Relaxed structures from a DFT study of a Ga vacancy near the interface of HfO2 on GaAs(110)

They can include metastable forms and reference structures, such as a clean host or a free molecule. Learned potentials proposed many of the starting structures, and made any amorphous part.

A periodic cell (As96Ga95H8Hf78O156, charge -2, net moment 1 μB), relaxed in HSE06:
433
Lattice="11.3358 12.0234 0 -11.3358 12.0234 0 -0.0142 0.5917 27.5038" pbc="T T T"
As -4.287 12.143 0.006
Ga -3.131 14.302 0.13
Ga 8.226 14.283 0.122
As -10.09 12.134 0.305
As 1.258 12.107 0.299
As -4.442 16.407 0.296
As 6.907 16.392 0.285
As 1.307 4.055 0.433
Ga -8.517 14.089 0.439
Ga 2.818 14.061 0.445
As 1.311 16.068 0.433
Ga -2.639 10.377 0.497
Ga 8.694 10.373 0.478
Ga -2.832 6.166 0.644
Ga -8.677 10.162 0.578
Ga 2.762 10.168 0.628
Ga -2.847 18.213 0.634
As 1.292 8.108 0.719
As -4.006 8.321 0.654
As 7.32 8.337 0.667
As 1.291 20.107 0.72
Ga 2.616 6.049 0.812
Ga 2.622 18.048 0.804
Ga 5.807 12.1 2.143
As -1.526 2.176 2.204
Ga -5.499 12.228 2.203
As -1.525 14.192 2.197
Ga 0.007 0.227 2.406
As -7.028 10.25 2.377
Ga 0.017 12.218 2.391
As 4.316 14.116 2.398
As -7.048 14.164 2.417
Ga -5.712 16.245 2.423
Ga 5.648 16.179 2.409
Ga -0.041 4.092 2.476
As 4.293 6.257 2.526
Ga -5.638 8.243 2.511
Ga 5.61 8.36 2.498
Ga -0.042 16.11 2.465
As 4.32 18.229 2.502
As -1.377 6.153 2.562
As -1.363 10.212 2.552
As 4.186 10.315 2.559
As -1.399 18.165 2.57
As -1.386 22.277 2.561
Ga -0.098 20.227 2.704
Ga -0.003 8.178 2.804
As -4.26 12.197 4.349
As 7.034 12.19 4.334
Ga -2.833 14.191 4.303
Ga 8.485 14.151 4.306
As 1.466 4.196 4.408
Ga -8.477 10.249 4.405
As -9.908 12.25 4.429
As 1.392 12.275 4.433
Ga -8.437 14.216 4.445
Ga 2.955 14.156 4.437
As -4.27 16.187 4.419
As 1.466 16.158 4.404
As 7.073 16.168 4.415
Ga -2.859 6.145 4.503
Ga 2.762 6.325 4.499
As -4.225 8.199 4.498
As 7.051 8.216 4.494
Ga -2.824 10.229 4.503
Ga 8.455 10.225 4.502
Ga -2.904 18.216 4.506
Ga 2.852 18.202 4.485
As 1.6 8.475 4.562
As 1.466 20.233 4.552
As 4.054 10.22 6.205
As -1.419 2.18 6.335
As -1.405 14.194 6.331
Ga 0.003 0.186 6.449
Ga 0.016 4.175 6.385
Ga 0.084 8.158 6.423
As -7.084 10.212 6.429
Ga 5.617 12.068 6.369
Ga -5.654 12.209 6.368
Ga -5.682 16.233 6.438
Ga 0.021 16.196 6.389
Ga 5.676 16.171 6.441
As -1.402 6.183 6.466
As 4.264 6.225 6.466
Ga -5.664 8.202 6.472
Ga 5.574 8.331 6.473
As -1.383 10.162 6.488
Ga 0.021 12.173 6.478
As -7.067 14.207 6.471
As 4.293 14.161 6.476
As -1.411 18.204 6.456
As 4.279 18.2 6.483
Ga 0.002 20.219 6.524
As -1.407 22.223 6.481
As 7.101 12.18 8.345
Ga -2.827 14.211 8.347
Ga 8.502 14.191 8.348
As 1.455 4.199 8.376
As 7.071 8.217 8.449
Ga -8.506 10.215 8.443
Ga 2.931 10.196 8.358
As -4.222 12.185 8.361
Ga 2.836 14.174 8.449
As -4.254 16.212 8.441
As 1.454 16.209 8.378
Ga -2.826 6.181 8.453
Ga 2.862 6.215 8.476
As -4.243 8.202 8.472
As 1.447 8.205 8.486
Ga -2.787 10.184 8.487
Ga 8.528 10.189 8.5
As -9.932 12.208 8.486
As 1.431 12.172 8.498
Ga -8.5 14.198 8.465
As 7.087 16.2 8.45
Ga -2.847 18.23 8.45
Ga 2.863 18.211 8.491
As 1.443 20.208 8.507
As -1.363 2.208 10.331
Ga -5.662 12.195 10.336
Ga 5.675 12.177 10.328
As -1.36 14.227 10.329
Ga 0.063 4.204 10.359
Ga 5.652 8.246 10.449
Ga -5.711 16.211 10.436
Ga 0.057 16.227 10.361
Ga 5.625 16.191 10.435
As -1.412 18.203 10.446
As -1.403 6.181 10.451
As 4.259 6.218 10.516
Ga 0.071 8.146 10.5
Ga -5.688 8.234 10.451
As -7.137 10.221 10.468
As -1.338 10.16 10.507
As 4.192 10.218 10.465
Ga 0.031 12.205 10.529
As -7.098 14.183 10.48
As 4.235 14.171 10.473
As 4.261 18.23 10.521
Ga 0.05 20.169 10.527
As -1.341 22.187 10.509
Ga 0.018 24.235 10.54
As -4.052 12.186 12.202
As 7.281 12.186 12.202
Ga -2.84 14.306 12.244
Ga 8.495 14.302 12.248
As 1.526 4.176 12.33
As 1.523 16.194 12.329
Ga -2.948 6.214 12.353
As -4.309 16.22 12.439
As 7.026 16.219 12.439
Ga -2.951 18.242 12.357
As -4.311 8.231 12.459
As 7.025 8.234 12.462
Ga -2.76 10.12 12.491
Ga 8.572 10.123 12.498
Ga -8.596 10.212 12.493
Ga 2.746 10.209 12.486
Ga 2.977 6.152 12.643
As 1.453 8.117 12.565
As -9.971 12.235 12.641
As 1.363 12.23 12.642
Ga 2.911 14.149 12.572
Ga -8.426 14.158 12.58
Ga 2.972 18.166 12.646
As 1.455 20.139 12.569
Ga -5.65 12.103 13.932
Ga 5.682 12.099 13.931
As -1.318 2.342 14.203
Ga -0.004 4.501 14.152
As -1.319 14.364 14.201
Ga -0.005 16.52 14.153
As -1.664 6.245 14.408
Ga -0.151 8.2 14.418
As -7.175 10.238 14.411
As 4.155 10.237 14.416
As -1.662 18.266 14.408
Ga -0.152 20.221 14.421
Ga -5.69 8.247 14.51
Ga 5.648 8.252 14.515
Ga -5.639 16.187 14.53
Ga 5.694 16.182 14.528
Ga -0.204 12.233 14.625
Ga 11.132 12.236 14.627
As -6.985 14.084 14.563
As 4.347 14.083 14.561
As -1.539 10.198 14.683
As -1.533 22.221 14.684
As 4.296 6.186 14.758
As 4.293 18.206 14.755
H -2.365 14.423 15.295
H 8.976 14.421 15.3
O 1.147 5.048 15.45
O 1.147 17.07 15.449
O -4.857 11.693 15.607
O 6.481 11.693 15.605
H -4.739 8.467 15.735
H 6.596 8.471 15.742
O -4.316 16.156 15.969
O 7.017 16.155 15.968
O 0.402 8.025 16.321
O 0.404 20.046 16.32
O 0.085 0.741 16.517
O 0.083 12.764 16.518
Hf -6.966 11.95 16.616
Hf 4.367 11.949 16.614
Hf -3.01 5.619 16.734
Hf -3.007 17.644 16.737
Hf 1.57 6.266 16.826
Hf 1.57 18.286 16.828
O -2.677 7.904 17.216
O -2.675 19.924 17.217
O -2.276 3.823 17.31
Hf -1.1 9.077 17.331
O -2.272 15.849 17.311
Hf -1.099 21.099 17.331
O -4.803 6.307 17.438
Hf -4.108 11.62 17.392
Hf 7.224 11.616 17.391
O -4.8 18.329 17.44
O -8.599 10.776 17.485
O 2.736 10.776 17.488
O -8.254 13.236 17.471
O -5.476 13.229 17.475
O 3.079 13.236 17.469
O 5.86 13.228 17.472
Hf -0.946 2.34 17.647
O 3.238 7.504 17.637
Hf -0.946 14.362 17.647
Hf -4.412 14.9 17.631
Hf 6.923 14.898 17.631
O 3.239 19.526 17.637
O 2.895 4.933 17.714
O -2.805 13.345 17.701
O 8.534 13.341 17.707
O 2.896 16.954 17.714
O -5.967 10.528 17.773
O 5.367 10.528 17.771
O -2.36 10.669 17.821
O 8.973 10.664 17.819
O -6.242 15.817 17.864
O 5.094 15.817 17.865
Hf 4.639 5.956 18.012
Hf 4.639 17.977 18.015
O 0.25 5.566 18.067
Hf -10.036 12.215 18.063
Hf 1.298 12.214 18.064
O 0.25 17.588 18.069
O 1.081 2.479 18.21
O 1.08 14.503 18.212
Hf -8.127 15.062 18.392
Hf 3.209 15.06 18.392
Hf -7.632 9.313 18.478
Hf 3.703 9.314 18.48
O -2.614 5.961 18.737
O 0.063 10.437 18.677
O -2.613 17.985 18.74
O 0.062 22.461 18.673
Hf -3.913 7.574 18.927
Hf -3.913 19.598 18.93
O -0.516 0.952 19.132
O -0.712 7.96 19.063
O -0.52 12.976 19.134
O -0.707 19.982 19.063
O -6.058 7.761 19.23
O 5.279 7.762 19.229
O -4.081 11.799 19.496
O 7.253 11.797 19.495
Hf -0.787 5.953 19.649
Hf -2.009 11.716 19.605
Hf 9.325 11.719 19.597
O -0.917 3.475 19.677
O -4.178 15.254 19.668
O 7.155 15.254 19.667
O -0.918 15.5 19.683
Hf -0.788 17.974 19.652
O 2.154 9.094 19.869
O -3.665 9.283 19.872
O 7.673 9.281 19.879
O 2.153 21.118 19.866
O -9.398 12.718 19.989
O 1.937 12.72 19.988
O -6.994 14.181 20.048
O 4.342 14.181 20.047
O -6.418 17.265 19.986
O 4.917 17.265 19.988
O 2.252 3.764 20.056
O 2.252 15.787 20.056
O -7.122 10.363 20.218
O 4.215 10.367 20.219
Hf 0.72 2.426 20.439
Hf 0.162 9.173 20.379
Hf 0.72 14.449 20.44
Hf 0.161 21.2 20.376
Hf -5.055 10.487 20.658
Hf 6.282 10.488 20.662
O -4.087 6.83 20.828
O -4.088 18.849 20.828
Hf -2.558 3.408 20.934
Hf -2.559 15.429 20.939
O 0.669 6.391 21.049
O -2.397 13.287 20.981
O 8.94 13.288 20.973
Hf -5.808 15.49 20.977
Hf 5.528 15.488 20.98
O -1.213 10.612 21.087
O 0.668 18.408 21.054
O -1.214 22.639 21.081
O -1.934 5.3 21.229
Hf 3.494 12.626 21.249
O -1.936 17.322 21.233
Hf 5.26 6.81 21.261
Hf -7.844 12.631 21.251
Hf 5.261 18.834 21.261
O 3.29 7.074 21.448
O 3.291 19.099 21.451
Hf 2.263 5.175 21.571
O -5.915 12.112 21.617
O 5.423 12.114 21.621
Hf 2.266 17.193 21.574
O -1.28 8.06 21.691
Hf -8.214 9.171 21.746
O -1.279 20.084 21.685
Hf 3.122 9.171 21.752
O -6.049 8.833 21.884
O 5.287 8.832 21.882
O 0.165 1.297 22.086
O 0.894 3.703 22.115
O 0.161 13.319 22.086
O 0.9 15.722 22.119
O -4.119 16.361 22.123
O 7.221 16.364 22.122
O 1.14 8.925 22.23
O -7.229 16.309 22.249
O 1.141 20.947 22.229
O -3.81 10.854 22.346
O 7.534 10.862 22.343
O 4.109 16.309 22.253
Hf -3.163 6.269 22.588
O -8.283 11.07 22.561
O 3.051 11.069 22.558
O -8.445 13.903 22.591
O 2.896 13.9 22.59
Hf -3.169 18.291 22.591
O -5.412 14.345 22.715
O 5.926 14.348 22.714
Hf -2.14 21.607 22.747
Hf -2.134 9.584 22.756
O -2.015 2.996 22.851
Hf -1.665 12.929 22.879
Hf 9.671 12.927 22.868
O -2.022 15.021 22.86
Hf 0.199 7.261 23.079
Hf 0.196 19.278 23.069
O -5.46 6.517 23.18
O -5.461 18.537 23.18
O -3.593 8.276 23.342
O -3.597 20.3 23.334
O 1.778 5.903 23.385
Hf -5.081 12.278 23.41
Hf 6.257 12.283 23.414
O 1.778 17.926 23.388
O -1.351 6.066 23.621
O -1.355 18.091 23.626
Hf 0.954 14.435 23.75
Hf 0.946 2.427 23.75
O -1.312 11.154 23.804
O -1.306 23.174 23.797
Hf -5.534 8.652 23.918
Hf 5.791 8.65 23.921
O -7.807 8.848 23.95
O 3.528 8.843 23.95
O -3.429 13.167 24.046
O 7.915 13.171 24.037
Hf -7.114 15.069 23.971
Hf 4.227 15.067 23.974
Hf -3.736 15.212 24.024
Hf 7.612 15.215 24.024
O -1.076 8.609 24.19
O -1.08 20.632 24.183
O -5.799 10.608 24.303
O 5.539 10.609 24.293
O -3.525 5.334 24.484
O -6.75 12.977 24.484
O 4.59 12.98 24.487
O -3.529 17.351 24.486
O -0.618 1.449 24.61
Hf -7.925 11.378 24.558
Hf 3.414 11.377 24.559
O -0.617 13.475 24.613
O -9.615 12.442 24.668
O 1.72 12.446 24.659
O 2.421 3.228 24.835
O 4.009 5.042 24.792
O 2.422 15.253 24.83
O 4.01 17.066 24.8
O 0.182 4.238 24.892
O 0.18 16.262 24.898
O -5.417 15.56 25.018
O 5.927 15.564 25.012
O 0.88 7.283 25.17
Hf -5.52 17.706 25.215
Hf 5.82 17.706 25.211
O 0.882 19.311 25.167
Hf 2.033 5.265 25.299
O 0.956 9.883 25.328
Hf 2.03 17.278 25.298
O 0.961 21.903 25.33
Hf -1.514 5.106 25.387
Hf -0.021 11.676 25.418
Hf -1.521 17.121 25.388
Hf -0.028 23.697 25.405
O -5.65 7.623 25.561
O 5.694 7.621 25.563
Hf 2.543 8.553 25.705
Hf 2.544 20.568 25.682
O -2.511 3.392 25.778
O -2.525 15.409 25.792
Hf -0.6 8.585 26.108
Hf -0.605 20.602 26.092
O -7.921 10.32 26.314
O 3.429 10.322 26.294
O 3.11 6.77 26.417
O 3.104 18.797 26.423
O -1.604 6.8 26.571
O -1.331 10.438 26.599
O -1.6 18.818 26.567
O -1.314 22.457 26.595
H -7.465 14.649 26.789
H 3.858 14.659 26.78
H 6.447 8.899 26.947
H -4.925 8.864 26.966
As 7.061 12.731 27.469

A periodic cell (As96Ga95H8Hf78O156, charge -3), relaxed in HSE06:
433
Lattice="11.3358 12.0234 0 -11.3358 12.0234 0 -0.0142 0.5917 27.5038" pbc="T T T"
As -4.284 12.146 0.008
Ga 8.22 14.284 0.129
Ga -3.121 14.304 0.158
As -10.092 12.135 0.306
As 1.233 12.109 0.324
As -4.445 16.407 0.293
As 6.903 16.394 0.29
As 1.303 4.056 0.432
Ga 2.819 14.044 0.442
Ga -8.519 14.091 0.442
As 1.305 16.065 0.429
Ga -2.628 10.389 0.519
Ga 8.69 10.38 0.479
Ga -8.677 10.163 0.582
Ga 2.754 10.184 0.638
Ga -2.847 18.212 0.633
Ga -2.836 6.17 0.65
As 1.291 8.109 0.719
As -4.001 8.33 0.659
As 7.332 8.335 0.657
As 1.291 20.108 0.72
Ga 2.614 6.051 0.817
Ga 2.616 18.042 0.806
Ga 5.783 12.107 2.143
As -1.53 2.18 2.207
Ga -5.495 12.226 2.207
As -1.52 14.19 2.194
Ga 0.003 0.23 2.408
As -7.028 10.248 2.379
As 4.281 14.109 2.419
As -7.048 14.16 2.417
Ga -5.716 16.246 2.423
Ga 5.624 16.16 2.411
Ga -0.047 4.098 2.478
As 4.29 6.251 2.529
Ga -5.641 8.237 2.511
Ga 5.618 8.352 2.485
Ga 0.081 12.265 2.506
Ga -0.049 16.112 2.471
As 4.314 18.226 2.503
As -1.375 6.163 2.563
As -1.342 10.247 2.559
As 4.195 10.292 2.56
As -1.404 18.169 2.568
As -1.391 22.281 2.562
Ga -0.106 20.229 2.704
Ga -0.005 8.201 2.813
As -4.252 12.197 4.348
As 7.022 12.19 4.33
Ga 8.472 14.15 4.306
Ga -2.828 14.201 4.301
As 1.462 4.179 4.408
Ga -8.482 10.244 4.405
As 1.567 12 4.41
As -9.911 12.245 4.429
Ga 2.824 14.067 4.432
Ga -8.438 14.207 4.444
As -4.275 16.188 4.418
As 1.463 16.156 4.402
As 7.062 16.167 4.411
Ga -2.866 6.143 4.501
Ga 2.752 6.307 4.503
As -4.227 8.2 4.496
As 7.048 8.211 4.493
Ga -2.811 10.224 4.502
Ga 8.443 10.225 4.5
Ga -2.906 18.217 4.507
Ga 2.836 18.193 4.484
As 1.619 8.455 4.561
As 1.461 20.232 4.55
As 4.063 10.19 6.198
As -1.427 2.181 6.335
Ga 0.082 12.223 6.327
As -1.412 14.196 6.332
Ga -0.004 0.187 6.447
Ga 0.009 4.177 6.383
Ga 0.077 8.178 6.412
As -7.084 10.209 6.427
Ga 5.588 12.071 6.359
Ga -5.65 12.206 6.362
As 4.257 14.157 6.441
Ga -5.683 16.232 6.439
Ga 0.01 16.195 6.376
Ga 5.654 16.153 6.431
As -1.403 6.19 6.462
As 4.267 6.218 6.466
Ga -5.667 8.195 6.468
Ga 5.584 8.325 6.486
As -1.36 10.201 6.476
As -7.066 14.202 6.47
As -1.415 18.207 6.459
As 4.274 18.197 6.478
Ga -0.006 20.221 6.522
As -1.413 22.225 6.48
Ga 2.918 10.21 8.34
As 7.087 12.179 8.336
Ga -2.825 14.216 8.334
Ga 8.491 14.188 8.345
As 1.453 4.199 8.373
Ga -2.832 6.178 8.444
Ga -8.508 10.213 8.438
As -4.22 12.186 8.358
As 1.408 12.177 8.449
Ga 2.835 14.159 8.434
As -4.257 16.211 8.445
As 1.451 16.202 8.37
As 7.077 16.197 8.441
Ga 2.859 6.219 8.47
As -4.239 8.207 8.465
As 1.443 8.207 8.478
As 7.079 8.209 8.46
Ga -2.773 10.189 8.463
Ga 8.52 10.192 8.498
As -9.935 12.207 8.484
Ga -8.502 14.198 8.461
Ga -2.844 18.225 8.454
Ga 2.857 18.204 8.484
As 1.441 20.206 8.504
As -1.367 2.207 10.328
Ga -5.661 12.194 10.329
Ga 5.669 12.177 10.322
As -1.361 14.225 10.323
Ga 0.059 4.204 10.355
As -1.407 6.181 10.445
Ga -5.685 8.233 10.443
Ga 5.646 8.25 10.447
Ga -5.713 16.214 10.433
Ga 0.061 16.221 10.354
Ga 5.621 16.188 10.429
As -1.408 18.198 10.449
As 4.254 6.219 10.517
Ga 0.069 8.147 10.49
As -7.137 10.22 10.466
As -1.337 10.162 10.498
As 4.183 10.219 10.455
Ga 0.041 12.205 10.496
As -7.099 14.183 10.478
As 4.23 14.171 10.468
As 4.26 18.231 10.516
Ga 0.049 20.168 10.524
As -1.344 22.187 10.508
Ga 0.015 24.234 10.537
As -4.053 12.185 12.2
As 7.277 12.184 12.199
Ga -2.836 14.305 12.238
Ga 8.492 14.3 12.246
As 1.523 4.175 12.329
Ga -2.948 6.213 12.349
As 1.524 16.192 12.328
As -4.309 16.219 12.438
As 7.023 16.218 12.437
Ga -2.951 18.241 12.355
As -4.311 8.232 12.456
As 7.021 8.233 12.463
Ga -2.756 10.12 12.482
Ga 8.57 10.122 12.496
Ga -8.595 10.211 12.49
Ga 2.746 10.212 12.479
Ga 2.973 6.153 12.64
As 1.45 8.119 12.563
As -9.971 12.234 12.64
As 1.36 12.23 12.629
Ga 2.912 14.146 12.567
Ga -8.426 14.158 12.576
Ga 2.973 18.165 12.641
As 1.455 20.138 12.568
Ga -5.649 12.102 13.931
Ga 5.681 12.097 13.93
As -1.32 2.341 14.203
Ga -0.006 4.5 14.152
As -1.318 14.362 14.201
Ga -0.003 16.519 14.151
As -1.665 6.245 14.408
Ga -0.151 8.201 14.417
As -7.175 10.238 14.41
As 4.151 10.237 14.416
As -1.662 18.264 14.409
Ga -0.152 20.219 14.42
Ga -5.689 8.247 14.507
Ga 5.645 8.252 14.515
Ga -5.638 16.185 14.529
Ga 5.694 16.18 14.526
Ga -0.199 12.232 14.619
Ga 11.134 12.235 14.626
As -6.986 14.083 14.562
As 4.346 14.081 14.56
As -1.539 10.198 14.683
As -1.531 22.22 14.685
As 4.294 6.184 14.759
As 4.293 18.206 14.754
H -2.363 14.42 15.296
H 8.974 14.416 15.3
O 1.143 5.044 15.454
O 1.145 17.069 15.453
O -4.856 11.694 15.609
O 6.483 11.692 15.605
H -4.741 8.468 15.734
H 6.589 8.47 15.747
O -4.315 16.155 15.971
O 7.017 16.154 15.97
O 0.402 8.024 16.323
O 0.404 20.045 16.322
O 0.086 0.741 16.518
O 0.083 12.763 16.519
Hf 4.366 11.949 16.612
Hf -6.965 11.95 16.614
Hf -3.01 5.618 16.734
Hf -3.006 17.642 16.737
Hf 1.571 6.265 16.826
Hf 1.569 18.286 16.83
O -2.678 7.906 17.217
O -2.675 19.925 17.219
O -2.274 3.823 17.31
Hf -1.1 9.078 17.331
O -2.27 15.848 17.313
Hf -1.099 21.099 17.331
O -4.803 6.307 17.438
Hf -4.108 11.619 17.395
Hf 7.223 11.614 17.391
O -4.799 18.328 17.441
O -8.598 10.776 17.485
O 2.736 10.776 17.488
O -8.254 13.236 17.472
O -5.476 13.229 17.477
O 3.079 13.235 17.471
O 5.861 13.228 17.472
Hf -0.945 2.339 17.647
O 3.238 7.504 17.639
Hf -0.945 14.36 17.646
Hf -4.412 14.9 17.633
Hf 6.923 14.898 17.632
O 3.238 19.526 17.638
O 2.895 4.933 17.716
O -2.806 13.345 17.703
O 8.534 13.341 17.709
O 2.896 16.954 17.716
O -5.968 10.528 17.773
O 5.367 10.528 17.77
O -2.359 10.671 17.824
O 8.973 10.665 17.819
O -6.242 15.816 17.864
O 5.094 15.816 17.864
Hf 4.64 5.956 18.011
Hf 4.639 17.977 18.015
O 0.252 5.567 18.069
Hf -10.035 12.214 18.064
Hf 1.298 12.213 18.065
O 0.251 17.587 18.072
O 1.082 2.48 18.211
O 1.079 14.504 18.213
Hf -8.126 15.062 18.393
Hf 3.209 15.06 18.394
Hf -7.631 9.313 18.479
Hf 3.704 9.314 18.482
O -2.614 5.961 18.736
O 0.065 10.436 18.677
O -2.612 17.985 18.741
O 0.063 22.46 18.672
Hf -3.914 7.574 18.927
Hf -3.913 19.597 18.931
O -0.515 0.951 19.133
O -0.714 7.961 19.064
O -0.521 12.975 19.135
O -0.707 19.981 19.064
O -6.058 7.761 19.229
O 5.279 7.761 19.228
O -4.082 11.799 19.498
O 7.252 11.796 19.495
Hf -2.011 11.718 19.609
Hf 9.324 11.72 19.598
O -0.917 3.475 19.677
Hf -0.787 5.955 19.65
O -4.178 15.254 19.67
O 7.155 15.254 19.668
O -0.918 15.5 19.685
Hf -0.788 17.974 19.655
O 2.154 9.095 19.87
O -3.666 9.284 19.87
O 7.673 9.281 19.879
O 2.153 21.118 19.867
O -9.397 12.718 19.989
O 1.938 12.721 19.989
O -6.993 14.182 20.049
O 4.344 14.182 20.047
O -6.415 17.265 19.985
O 4.92 17.265 19.988
O 2.253 3.764 20.058
O 2.253 15.788 20.058
O -7.121 10.36 20.219
O 4.217 10.365 20.219
Hf 0.72 2.427 20.439
Hf 0.162 9.172 20.381
Hf 0.72 14.45 20.442
Hf 0.161 21.199 20.378
Hf -5.055 10.485 20.662
Hf 6.283 10.487 20.665
O -4.086 6.831 20.828
O -4.088 18.849 20.829
Hf -2.557 3.409 20.934
Hf -2.559 15.429 20.943
O 0.669 6.393 21.048
O -2.398 13.286 20.984
O 8.94 13.289 20.972
Hf -5.807 15.49 20.981
Hf 5.529 15.488 20.983
O -1.213 10.612 21.088
O 0.669 18.409 21.055
O -1.214 22.639 21.081
O -1.934 5.301 21.228
O -1.937 17.323 21.235
Hf 5.26 6.808 21.263
Hf -7.844 12.633 21.253
Hf 3.494 12.627 21.251
Hf 5.262 18.832 21.264
O 3.29 7.074 21.447
O 3.291 19.099 21.45
Hf 2.261 5.177 21.572
O -5.917 12.111 21.618
O 5.423 12.113 21.622
Hf 2.265 17.193 21.578
O -1.28 8.062 21.693
Hf -8.213 9.171 21.748
O -1.278 20.086 21.686
Hf 3.123 9.172 21.755
O -6.049 8.832 21.885
O 5.287 8.831 21.882
O 0.165 1.298 22.085
O 0.891 3.705 22.113
O 0.161 13.32 22.087
O 0.898 15.723 22.118
O -4.119 16.361 22.126
O 7.223 16.365 22.122
O 1.141 8.925 22.23
O -7.228 16.312 22.248
O 1.141 20.946 22.229
O -3.81 10.854 22.346
O 7.536 10.864 22.342
O 4.111 16.313 22.253
Hf -3.163 6.272 22.59
O -8.285 11.071 22.56
O 3.05 11.071 22.557
O -8.446 13.907 22.589
O 2.897 13.903 22.588
Hf -3.172 18.291 22.595
O -5.415 14.345 22.713
O 5.925 14.348 22.712
Hf -2.14 21.607 22.749
O -2.013 2.996 22.849
Hf -2.132 9.586 22.762
Hf -1.664 12.927 22.884
Hf 9.672 12.926 22.867
O -2.022 15.021 22.862
Hf 0.199 7.263 23.084
Hf 0.196 19.278 23.074
O -5.459 6.517 23.181
O -5.46 18.537 23.18
O -3.593 8.278 23.343
O -3.599 20.301 23.334
O 1.778 5.902 23.385
Hf -5.083 12.281 23.411
Hf 6.257 12.285 23.416
O 1.779 17.927 23.39
O -1.351 6.066 23.621
O -1.356 18.091 23.627
Hf 0.944 2.431 23.751
O -1.315 11.155 23.809
Hf 0.952 14.436 23.752
O -1.306 23.175 23.796
Hf 5.786 8.649 23.923
Hf -5.535 8.651 23.92
O -7.807 8.849 23.95
O 3.528 8.844 23.951
O -3.43 13.167 24.046
O 7.917 13.172 24.034
Hf -7.114 15.072 23.971
Hf 4.229 15.068 23.978
Hf -3.73 15.212 24.037
Hf 7.618 15.217 24.028
O -1.074 8.609 24.192
O -1.08 20.633 24.184
O -5.801 10.608 24.301
O 5.539 10.609 24.29
O -3.524 5.338 24.485
O -6.753 12.978 24.483
O 4.59 12.982 24.486
O -3.53 17.354 24.49
O -0.619 1.45 24.609
Hf -7.928 11.378 24.559
Hf 3.411 11.379 24.561
O -0.618 13.476 24.616
O -9.615 12.446 24.666
O 1.72 12.451 24.657
O 2.42 3.231 24.832
O 4.01 5.042 24.795
O 2.422 15.257 24.824
O 4.013 17.065 24.806
O 0.181 4.24 24.891
O 0.18 16.26 24.893
O -5.417 15.558 25.018
O 5.931 15.564 25.011
O 0.881 7.284 25.17
Hf -5.519 17.705 25.224
Hf 5.823 17.704 25.221
O 0.882 19.315 25.166
Hf 2.034 5.27 25.303
O 0.955 9.888 25.328
Hf 2.031 17.278 25.304
O 0.961 21.907 25.327
Hf -1.513 5.11 25.391
Hf -0.017 11.683 25.435
Hf -1.517 17.12 25.392
Hf -0.028 23.699 25.407
O -5.649 7.623 25.562
O 5.693 7.62 25.564
Hf 2.54 8.558 25.716
Hf 2.543 20.569 25.686
O -2.51 3.395 25.776
O -2.524 15.411 25.791
Hf -0.601 8.59 26.115
Hf -0.606 20.605 26.096
O -7.921 10.323 26.313
O 3.429 10.328 26.293
O 3.11 6.772 26.417
O 3.105 18.799 26.421
O -1.605 6.804 26.571
O -1.33 10.439 26.601
O -1.595 18.818 26.565
O -1.311 22.462 26.594
H -7.471 14.651 26.786
H 3.851 14.661 26.767
H 6.452 8.908 26.942
H -4.917 8.881 26.969
As 7.055 12.733 27.469
